We ran r2SCAN meta-GGA on Co5Rh16Ge7 (space group P4/mmm) and found that its G is 80 GPa and its Young's modulus is 212 GPa.